Simulation summary

| Formula | Symmetry | System | Method | Remark | Formation energy E_f [eV] |
|---|---|---|---|---|---|
| Cu2InAlO4 | R-3m, rhombohedral | neutral indium vacancy, 32-atom cell, chemical potentials of the pure elements | DFT-PBEsol | - | 5.19 |
| magnesia | Fm-3m, cubic | neutral oxygen vacancy, in the oxygen-rich limit, using a cell of 32 atoms | MACE-MPA-0+D3(BJ) (machine-learned potential) | - | 7.90 |
| half-Heusler CdCuSb | - | neutral cadmium vacancy, 24-atom cell, chemical potentials of the pure elements | MACE-MPA-0 (machine-learned potential) | - | 0.41 |
| GeSi3O8 | C2 | neutral O interstitial, 24-atom cell, from the pure elements | DFT (LDA) | doubtful: it includes the strain energy of another functional's geometry | 1.18 |
| HfSiC2 | R3m | neutral H interstitial, 28-atom cell, from the pure elements | WC | doubtful: it includes the strain energy of another functional's geometry | 0.64 |
| InAlAsP | Pmm2, orthorhombic | neutral phosphorus vacancy, 32-atom cell, chemical potentials of the pure elements | DFT-PBE | doubtful: it includes the strain energy of another functional's geometry | 3.05 |
| In2CTe | R3m, rhombohedral | neutral indium vacancy (3-fold site), 28-atom cell, chemical potentials of the pure elements | DFT-PBE | - | 3.18 |
| W3Ge2Si4 | Fmm2 | neutral W vacancy (next to 2 Ge and 8 Si), 27-atom cell, from the pure elements | DFT-PBE | doubtful: it includes the strain energy of another functional's geometry | 2.59 |
| AgAlSb4O12 | P2/m, monoclinic | neutral fluorine interstitial, 36-atom cell, chemical potentials of the pure elements | DFT-r2SCAN | doubtful: it includes the strain energy of another functional's geometry | -1.25 |
| CoNiSi4 | P4/mmm, tetragonal | neutral cobalt-on-nickel antisite defect, 24-atom cell, chemical potentials of the pure elements | DFT-PBEsol | - | -0.27 |
| NiAs-type nickel bismuthide | - | neutral nickel vacancy, in the nickel-rich limit, using a cell of 32 atoms | DFT-r2SCAN | - | 0.04 |
| Nb2W3 | I4/mmm, tetragonal | neutral tungsten vacancy (next to 8 W), in the tungsten-rich limit, using a cell of 25 atoms | PET-OMAD-S (machine-learned potential) | - | 4.13 |